DFT results

* Cr₂Mn (space group P3̄m1, #164): DFT (PBEsol) mean density of states in a window of roughly ±0.2 eV centred on EF 1.377 states/eV per atom, average Fermi velocity 3.192 10⁵ m/s
* VPd2Au (space group R3m): MACE-MPA-0 (machine-learned potential) cell volume per atom 16 Å^3/atom
* CuO (space group P4₂/mmc, #131), point defect Ge_O, 1 in every 16 substituted: r²SCAN+rVV10 mean density of states in a window of roughly ±0.4 eV centred on EF 0.503 states/eV per atom
* Ca₂Rh₂Sb (space group C2/c, #15), (100)-oriented surface, film 19.2 angstroms in thickness: DFT (PBEsol) mean density of states in a window of roughly ±0.2 eV centred on EF 0.383 states/eV per atom
* Hf₄Zr₂TiN₇ (space group R3m, #160): DFT-LDA mean density of states in a window of roughly ±0.4 eV centred on EF 0.338 states/eV per atom
* YTlSSe (space group P6₃mc, #186): HSE06 hybrid DFT cell length a 4.086 Å, c-axis length 15.35 Å, ρ_calc 6.050 g/cm3, mean NN distance 2.905 Å, shortest interatomic distance d_min 2.744 Å
* FeAuSb₄ (space group P2₁/c, #14), (010)-oriented surface, film 12.8 angstroms in thickness: DFT (PBEsol) mean density of states in a window of roughly ±0.2 eV centred on EF 0.480 states/eV per atom, spin polarization P close to the Fermi level 2.73 %, largest atomic spin magnetic moment 1.017 μB
* Co2CuAl2 (space group I4/mmm): MACE-MPA-0 (machine-learned potential) (remark: doubtful: it relaxed to a cell whose proportions differ from the given one's by over 8%) B0 154 GPa
* ordered Mg₀.₅Hg₀.₅Se (space group Pna2₁, #33), point defect Ga_Mg, 1 in every 8 substituted: r2SCAN meta-GGA cell length a 7.436 Å, b lattice parameter 8.562 Å, c-axis length 7.030 Å, average bond length at the dopant site (4 nearest neighbors) 2.454 Å, volume change per atom 0.427 %
* Te₆AsP₇ (space group Pm, #6): rev-vdW-DF2 cell volume per atom 23 Å^3/atom
* ZnAlSbTe (space group R3m, #160): DFT (PBEsol) (remark: without LO-TO splitting) ω_max(Γ) 320 cm^-1
* Ca2AuGe2 (space group C2/m), Sr substituting for Ca (11-fold site), 1 in 12: HSE06 hybrid DFT mean density of states in a window of roughly ±0.4 eV centred on EF 0.241 states/eV per atom
* SrCO₃ (space group P2₁/m, #11), (010)-oriented surface, film 10.1 angstroms in thickness: DFT-LDA electron affinity 2.3 eV
* CsCaCO₃F (space group P6̄2m, #189), point defect Ge_C (site 2 of 2), 1 in every 6 substituted: PBEsol+D3(BJ) computed largest Eg near the Fermi energy 3.541 eV, computed ε(lowest unoccupied) − ε(highest occupied) 3.541 eV
* SrCaAuAl (space group Amm2, #38), (010)-oriented surface, film 8.7 angstroms in thickness: HSE06 hybrid DFT (remark: doubtful: it includes the strain energy of another functional's geometry) surface energy per unit area 0.6 J m⁻²
* Pd₂Au₃Cu (space group C2/m, #12), point defect Cd_Pd (site 1 of 3), 1 in every 12 substituted: r2SCAN meta-GGA cell length a 4.051 Å, b lattice parameter 12.21 Å, c-axis length 7.645 Å, average bond length at the dopant site (12 nearest neighbors) 2.872 Å, volume change per atom 0.653 %
* Ag2Si4Bi5As (space group P1): PET-OMAD-S (machine-learned potential) cell volume per atom 28 Å^3/atom
* ScPd₄As₂ (space group P4₂/mnm, #136), (001)-oriented surface, film 6.0 angstroms in thickness: DFT-LDA (remark: doubtful: it includes the strain energy of another functional's geometry) surface energy per unit area 1.5 J m⁻²
* TiPt₂Al (space group P4/mmm, #123): PET-OMat-S (machine-learned potential) single-crystal elastic constant C44 104.7 GPa, Hill-averaged Poisson ratio 0.344, polycrystalline longitudinal sound velocity 4.506 km/s, polycrystalline transverse sound velocity 2.198 km/s, Debye characteristic temperature from elastic data 297.8 K
* Sc₁₂ZnIn₃ (space group P4/mmm, #123), point defect Mg_In (site 2 of 2), 1 in every 6 substituted: r2SCAN meta-GGA cell length a 4.505 Å, c-axis length 17.97 Å, average bond length at the dopant site (12 nearest neighbors) 3.215 Å, volume change per atom 0.538 %
* Mg₂InN (space group R3̄m, #166): optB88-vdW (remark: doubtful) average Fermi velocity 5.426 10⁵ m/s
* Pb₃Sn₂Se₅, (010) film, ~9 Å thick ({100} of the parent cubic lattice), outermost Sn replaced by Ge: r2SCAN meta-GGA electron affinity 3.9 eV
* BaSr₂Ca₃ (space group P4/mmm, #123): DFT (PBEsol) mean density of states in a window of roughly ±0.2 eV centred on EF 1.451 states/eV per atom, Voigt–Reuss–Hill shear modulus 5.48 GPa, Hill Young's modulus EH 14.50 GPa, single-crystal elastic constant C11 14.54 GPa, single-crystal elastic constant C12 13.32 GPa, single-crystal elastic constant C13 12.49 GPa
* Bi3Te2S (space group P-3m1), Si substituting for Bi (next to 3 Bi), 1 in 18: DFT-LDA (remark: doubtful) total spin moment ms of the cell 0.000 μB, largest atomic spin magnetic moment 0.000 μB
* ordered Ta₀.₅Nb₀.₅W₂ (space group P3̄m1, #164), point defect Pb_Ta, 1 in every 6 substituted: PET-OMAD-S (machine-learned potential) substitution energy 3.0 eV
* Pd₄Cu (space group I4/mmm, #139): HSE06 hybrid DFT computed energy gap 0.0 eV
* LiYB₄H₁₆ (space group P4̄2m, #111), point defect Hᵢ×, supercell size: 44 atoms, reference: pure elements: DFT-LDA (remark: doubtful: it includes the strain energy of another functional's geometry) E_form 2.1 eV
* V2Pd5 (space group C2/c), (001) surface, 10.5 Å film: DFT (PBEsol) surface energy per unit area 2.2 J m⁻²
* Mn₄Fe₂Pd₂Co₃Ni (space group I4mm, #107): SevenNet-l3i5 (machine-learned potential) (remark: doubtful: it relaxed to a cell whose proportions differ from the given one's by over 8%) maximum phonon frequency at Γ (simulation cell) 380.5 cm^-1, mixing enthalpy with respect to P4mm Mn₂FePdNi₂ and P4mm Mn₂FePdCo₂ 9.723 meV atom⁻¹
* Ag₇Cu₂In₃ (space group Pm, #6), point defect Sn_In (12-fold site), 1 in every 9 substituted: vdW-DF2 mean density of states in a window of roughly ±0.4 eV centred on EF 0.295 states/eV per atom
* Ba₂SrPbSe₄ (space group P2/m, #10), point defect Va_Ba× (site 2 of 2), 32 atoms per supercell: r²SCAN+rVV10 (remark: doubtful: the moment doesn't fit the electron count, so bands are partly filled on this k-mesh) total spin moment ms of the cell 1.383 μB, largest atomic spin magnetic moment 0.090 μB
* AgHg₂AlTe₄ (space group I4̄2m, #121), point defect Au_Hg, 1 in every 8 substituted: r²SCAN+D4 (remark: doubtful: it includes the strain energy of another functional's geometry) substitution energy 0.8 eV